Simulation summary

| crystal | symmetry | system | functional | result |
|---|---|---|---|---|
| PbSrHf2O6 | Pmm2, No. 25 | - | HSE06@PBE | calculated Eg (direct) 4.740 eV |
| ordered Sn0.2Si0.8C | P3m1, No. 156 | -0.75% biaxial strain in the (0001) plane | PBEsol | strain component in the direction normal to (0001) 0.198 % |